Simulation summary

According to r²SCAN, Co₁₃Fe₄Y₂ in R3m, rhombohedral has a resistivity times mean free path along worst axis of 17.3 ×10⁻¹⁶ Ω m² and a spin polarisation of current of 85 %.

At the r²SCAN level, HfTi3Zn2 in P4mm shows an energy of formation of -0.2 eV per atom.

At the r²SCAN level, CrPdPt₃ in C2/m, monoclinic shows an energy of formation of -0.2 eV per atom.

At the r²SCAN+SOC level, CsRbSnS3 in C2/m shows a valence spin splitting of 0.00 meV, a valence spin splitting coefficient α of 0.00 eV Å, a conduction spin splitting of 0.00 meV and a conduction spin splitting coefficient α of 0.00 eV Å.

According to r²SCAN, Ba2Mn3Bi2O2 in I4/mmm has a quadrupole coupling size (Bi) of 78.9 MHz, a highest NQR line (Bi) of 13.1 MHz, a field gradient Vzz (O) of 4.39 ×10²¹ V/m², a field gradient's asymmetry (O) of 0.58, a quadrupole coupling size (O) of 2.72 MHz and a highest NQR line (O) of 0.770 MHz.

According to r²SCAN, Cu₄Sb in I4/m, tetragonal has a colour CIELAB (L*) of 85, a colour CIELAB (a*) of -1, a colour CIELAB (b*) of 5 and a colour CIELAB (C*) of 6.

At the r²SCAN level, Au₂Ca₅Ge in I4/mcm, tetragonal shows a shear modulus of 19.7 GPa, a Young's modulus of 50.9 GPa, a Poisson ratio of 0.29, a density of 4.99 g/cm³, a hydrostatic bulk modulus of 40.2 GPa and a universal anisotropy index of 0.75.

According to r²SCAN, In₂Pd₃Sc₃Sn in Amm2, orthorhombic has a resistivity times mean free path along worst axis of 53.0 ×10⁻¹⁶ Ω m².

According to r²SCAN, SrCaMgZn in P4mm has an interband ε2 (3 eV) of 5.2 and an interband ε2 (5 eV) of 2.4.

According to r²SCAN, IrLa₇Rh₄ in Cm, monoclinic has an electrons per atom (filled shells, Ir 5d) of 8.0 and a band centre from the Fermi level (filled shells, Ir 5d) of -2.70 eV.

At the r²SCAN+rVV10 level, PbS₄Tl₂Zr in C2/c, monoclinic shows a mean electron mass of 0.35 electron masses.

At the r²SCAN level, Pd6Ag5Au in Cmmm shows a nearest neighbours (Ag–Ag) of 2.82 Å, a nearest neighbours (Ag–Au) of 2.82 Å and a nearest neighbours (Pd–Pd) of 2.82 Å.